Within optB88-vdW, ordered W0.5Mo0.5Te2 [Pm] is found to have a density of states N(E) averaged over approximately EF ± 0.4 eV of 0.325 states/eV per atom. A neutral gallium vacancy in chalcopyrite CGSe (supercell size: 32 atoms) was studied in PBEsol, where its average outward displacement of the defect's nearest neighbors equals -0.163 Å and its largest host-atom relaxation distance equals 0.167 Å. A (10-10)-oriented surface of MoNbAs2 [P-3m1] (film 5.8 angstroms in thickness) was studied in PET-MAD-S 1.6 (machine-learned potential), where its surface energy equals 1.19 J m⁻². A (110)-oriented surface of ordered MnGa0.5Al0.5 [Pmmm] (film 13.0 angstroms in thickness) was studied in PBE, where its mean nearest-neighbor separation equals 2.619 Å, its height difference between the highest and lowest nuclei in the film equals 11.27 Å and its minimum nearest-neighbour distance equals 2.609 Å. The (10-10) surface of wurtzite ZnO [P63mc] (5.6 Å film) was studied in LDA, where its surface energy equals 1.34 J m⁻². Within PBE, CrB-type calcium monosilicide (remark: doubtful) is found to have a mean carrier speed at the Fermi energy of 3.478 10⁵ m/s. A (110)-oriented surface of IrCu [P4/mmm] (film 3.8 angstroms in thickness) was studied in PBE, where its density of states N(E) averaged over approximately EF ± 0.2 eV equals 2.599 states/eV per atom. A (10-10)-oriented surface of delta-AuSn (film 3.8 angstroms in thickness) was studied in PBE, where its surface energy equals 0.43 J m⁻². Lead incorporated on the antimony sublattice in LaSbTe [Cmme] ((110) biaxial strain ε∥ = +0.8% (ordered-cell indexing), 1 of 8 sublattice sites) was studied in PET-MAD-S 1.6 (machine-learned potential), where its substitutional energy equals 0.57 eV. Within PET-OMat-S (machine-learned potential), Ti3W3Al2C4 [P-3m1] is found to have a Hill-averaged shear modulus GH of 121.3 GPa, a VRH Young's modulus of 299.0 GPa, an elastic stiffness coefficient c11 of 331.8 GPa, an elastic stiffness coefficient c12 of 97.17 GPa, an elastic stiffness coefficient c13 of 118.7 GPa and an elastic stiffness coefficient c33 of 344.0 GPa. Within r2SCAN, a (10-10)-oriented surface of 2H-aluminum monophosphide (film 6.7 angstroms in thickness) is found to have an electron affinity of 3.89 eV. A (11-20)-oriented surface of TiTaC [P3m1] (film 10.7 angstroms in thickness) was studied in PBEsol, where its calculated band gap equals 0.00 eV.